a-Al2O3 on a-SiO2, Al atom (bonded to 4 O at 1.73 to 1.78 Å; 4.8 Å from the defect's centre; 0.9 Å into the amorphous Al2O3 from the interface) at interstitial H (charge -1; 0.5 Å into the amorphous Al2O3 from the interface) in a stack / HSE06 ΔSCF (remark: atoms' shifts narrowly missed their lab check; one small model of the interface; includes a wider rearrangement of the stack; the frozen core made Al's shifts 12% off in test molecules; not converged with the cell's size) / Al 2p chemical shift from the average binding energy in the bulk-like region of the amorphous Al2O3 in the absence of the defect -0.75 eV
tetragonal SnO2 (P42/mnm) with 4.17% of the Sn atoms replaced by Sb (1.1×10²¹ cm⁻³), neutral dopants on a regular lattice, r2SCAN cell of the dopant-free crystal, SOC off / HSE06 on r2SCAN geometries (remark: this method missed its lab check) / optical bandgap increase with EF raised rigidly in the undoped host bands to give the same electron count 1.510 eV / m*e,opt of the undoped host in the RBA at matched carrier density 0.386 m_e / unscreened ħω_p (undoped host, rigid bands, same electron concentration) 2.03 eV
isolated neutral B–Mg atom pair, lowest-energy state found, zero impact parameter, as a function of c.m. collision energy / scalar-relativistic r2SCAN (remark: not checked against measurements) / classical turning point at 1000 eV 0.2473 angstrom / classical turning point at 3000 eV 0.133 angstrom
PtAl (No. 198), free-standing 0.87 nm diameter [100] nanowire, wire stoichiometry Al10Pt10, 20 atoms in the 1D unit cell / r²SCAN (remark: this method missed its lab check on elements' work functions) / electron work function 4.69 eV
In-Ga-O in the amorphous phase (In:Ga at. ratio 1:2), O atom (of a hydroxyl; neighbours Ga at 1.92 Å (which has 5 O), Ga at 2.04 Å (5 O); H at 0.973 Å; 0.97 Å from the defect) at interstitial H (charge +1; as a hydroxyl; nearest metals Ga at 2.4 Å, Ga at 2.4 Å, Ga at 2.7 Å, Ga at 2.8 Å and Ga at 3.0 Å) / r²SCAN (remark: such values missed their lab check; a learned potential made the glass; includes a lasting rearrangement of the glass) / ¹⁷O quadrupolar coupling constant C_Q -6.06 MHz / quadrupole asymmetry parameter η 0.61
silicon carbide (No. 216), S on Si's site at the coherent twin boundary on (111), ortho-twin, in the 0 charge state / HSE06 on r2SCAN geometries (remark: not checked against measurements; a lower structure may be missing) / ΔE_seg (site adjacent to the fault plane, nearest position, negative = segregation favored) 0.069 eV / segregation energy at the lowest-energy site near the fault (negative = bound) 0.002 eV
silicon (No. 227), ordered alloy with C on 1 of 8 Si sites, P-43m Si7C cell, zero net charge, [111] tensile loading, transverse and shear stresses relaxed / r²SCAN / lateral strain ε_lat normal to the plane containing the load axis and [1-10] at 1% longitudinal tensile strain -0.2 % / lateral strain ε_lat normal to the plane containing the load axis and [1-10] at 2.5% longitudinal tensile strain -0.4 % / lateral strain ε_lat normal to the plane containing the load axis and [1-10] at 5% longitudinal tensile strain -0.7 % / lateral strain ε_lat normal to the plane containing the load axis and [1-10] at 7.5% longitudinal tensile strain -1.0 % / lateral strain ε_lat normal to the plane containing the load axis and [1-10] at 10% longitudinal tensile strain -1.3 % / lateral strain ε_lat normal to the plane containing the load axis and [1-10] at 11.8% longitudinal tensile strain -1.4 %
clean tungsten (110) surface, reaction MoCl5 → MoCl4* + Cl* at a full inhibitor layer of p-toluidine (bound by toluidine → C7H8N* + ½ H2; 2.0 per nm²), less one molecule per cell,, supercell area 1.48 nm², p_gas = 10 Pa / transition-state theory on rev-vdW-DF2//r2SCAN+rVV10 (remark: not checked against measurements; from a constrained structure, not a true saddle; other bonds change too; the product can fall back, so it assumes a further step that takes 1 s; with estimated vibrations) / log10(net TOF / s⁻¹) at 250 °C, without competing reactions 1.4 / log10(net TOF / s⁻¹) at 400 °C, without competing reactions 1.3 / log10(net TOF / s⁻¹) at 550 °C, without competing reactions 1.3
C (Fd-3m), O on C's site, charge +2, no free-carrier scattering / HSE06 (partly with r2SCAN force constants) + T-matrix and Boltzmann transport (remark: the same calculation in r2SCAN missed its lab check on dopants that give free carriers; from a small supercell, whose images affect the defect strongly) / κph (T = 300 K, n_def = 1 × 10¹⁷ cm⁻³) 2600 W m⁻¹ K⁻¹ / κL at 300 K with 1 × 10¹⁸ defects/cm³ 2490 W m⁻¹ K⁻¹ / lattice thermal conductivity at 300 K for a defect concentration of 1 × 10¹⁹ cm⁻³ 1940 W m⁻¹ K⁻¹ / κph (T = 300 K, N_def = 1 × 10²⁰ cm⁻³) 903 W m⁻¹ K⁻¹ / lattice thermal conductivity (LTC) with 1 × 10^21 defects/cm^3 at T = 300 K 356 W m⁻¹ K⁻¹
gaseous GaMe2(OSiH3), name: dimethyl(siloxo)gallium / r2SCAN-D4//ωB97X-D3(BJ) (remark: not checked against measurements) / vertical IP 9.33 eV / adiabatic ionization energy 8.88 eV / adiabatic electron affinity 0.40 eV / VDE (anion) 1.40 eV
the gas-phase dissociative electron attachment e⁻ + HfF4(py) → HfF3(py) + F⁻, py: pyridine / B2GP-PLYP-D3(BJ)//ωB97X-D3(BJ) (remark: not checked against measurements) / thermodynamic threshold energy at 0 K 3.41 eV
individual molybdenum adatom on the surface of monolayer 1T-PtSe2, not reacted with the substrate / r2SCAN+rVV10 (remark: this method missed its lab check; rests on an intact structure that is metastable against reacting with the surface) / Eb = E_slab + E_atom − E_slab+atom 1.63 eV
gas-phase reaction B2H6 → 2 BH3 / a collision-limit estimate on r2SCAN-D4//PBE0-D3(BJ) (remark: not checked against measurements) / log10 of the upper limit to the high-pressure-limit rate constant (s⁻¹) at 200 °C -3.2 / log10 of the upper limit to the high-pressure-limit rate constant (s⁻¹) at 300 °C 0.4 / log10 of the upper limit to the high-pressure-limit rate constant (s⁻¹) at 400 °C 2.9
YIr2Si2 (I4/mmm) / r2SCAN + spin-orbit coupling + Boltzmann transport (remark: the same calculation in r2SCAN missed its lab check) / ρph along the a axis at 373 K 33.4 μΩ-cm / electron-phonon resistivity at 373 K along [001] 15.0 μΩ-cm / orientationally averaged phonon-limited resistivity at 373 K 23.7 μΩ-cm
protolytic elimination of H2 from SiH3N(CH3)2 + HCl to form SiH2ClN(CH3)2 in the gas phase / ωB97X-D3(BJ) / Δ‡S at 298 K and 1 bar (singlet PES, referenced to separated reactants) -147.4 J/(mol K) / ΔZPE‡ (singlet, relative to separated reactants) 5.6 kJ/mol
wurtzite AlN with Mg on 16.7% of the cation sites and Ta on 8.33% of the cation sites, (0001) film at +2% biaxial strain, one quasi-random Al36Mg8Ta4N48 cell / r2SCAN+rVV10 / Q_Bader(Al), mean 2.49 e / Q_Bader(Mg), mean 1.70 e / Q_Bader(Ta), mean 2.51 e / Q_Bader(N), mean -2.36 e
the gas-phase dissociation iPr-fmd → (CH3)2CHNCHNC(CH3)2 + H, parent molecule: the neutral radical of the N,N'-diisopropylformamidinato ligand / r2SCAN-D4//ωB97X-D3(BJ) (remark: not checked against measurements) / ΔE_diss(0 K) 1.56 eV
amorphous InGaZnO4 bearing 6.9 OH per nm², with adsorbed RuO4, adsorbed without dissociation, 0.86/nm² / r2SCAN+rVV10 (remark: not checked against measurements; one small patch, and a learned potential made the glass; the surface is metastable, as it has a lower form) / E_ads (negative for stable adsorption) -0.92 eV
vapor-phase elimination of atomic Cl from WSCl to give WS / B2GP-PLYP-D3(BJ)//ωB97X-D3(BJ) (remark: not checked against measurements; a ground state's spin is unsure; spin-contaminated) / ΔE_diss(0 K) 4.69 eV
Ge replacing one Sn atom in isolated 1L puckered SnSe / r2SCAN+rVV10 / favored charge state with the Fermi energy at the gap centre 0.00 e
third transition state in the aqueous cleavage of the Si-O bond of SiF3-OSi(NH2)3 (a cluster model of silicon oxynitride) by HF, 3 further explicit waters, etchant at 1 mol/L, associative path; at this point: Si-F forms and H transfer / ωB97M-V/SMD//B3LYP-D4 / Wiberg bond index (WBI) for the Si-O bond to the departing group 0.58 / IAO atomic charge at the Si centre 1.97 e / IAO partial charge of the leaving oxygen atom -1.02 e / Si-F Wiberg bond order (forming bond) 0.17
P4mm PbTiO3(001) slab between two IrO2-terminated SrIrO3(001) electrodes held at the same potential, tFE = 17 cation layers, PbO-terminated, cubic perovskite SrIrO3 strained to the FE lattice, sharp interfaces, single domain / TASK on r2SCAN+rVV10 geometries (remark: the same calculation in r2SCAN+rVV10 missed its lab check; a band edge is near the Fermi level in r2SCAN+rVV10, so carriers may spill into the film; includes any change in the interface's bonding) / electron barrier change ΔΦn upon polarization switching (away from the electrode minus toward it) 1.24 eV
O at an interstitial site in amorphous In-Ga-Zn oxide (In:Ga:Zn = 2:1:3 at. ratio), at a site where it rests at charge 0 as a peroxide ion, with O bonded to Zn at 2.01 Å, Zn at 2.01 Å, Zn at 2.05 Å, and O bonded to Zn at 1.92 Å, In at 2.20 Å / r²SCAN (remark: a learned potential made the glass; not checked against measurements, and a related check on crystals missed; the RPA puts such levels lower in energy; one site in one model) / trap depth Ec − Et (0/-2) 0.72 eV
Si3N4 with an overlayer of SiO2, Si atom (bonded to 3 N at 1.76 to 2.03 Å; 3.7 Å from the defect's centre; 5.4 Å into the amorphous Si3N4 from the interface) at an N vacancy (charge -3; 5.8 Å into the amorphous Si3N4 from the interface) in a stack / HSE06 ΔSCF (remark: atoms' shifts narrowly missed their lab check; one small model of the interface; atoms move off their sites; the frozen core made Si's shifts 12% too large in test molecules) / change in the same atom's Si 2p binding energy on introducing the defect -3.45 eV